Computed values

the tetragonal NiTiBaAs2(100) surface [I-4m2] (6.0 Å slab) was studied in r²SCAN, where its work function equals 3.66 eV.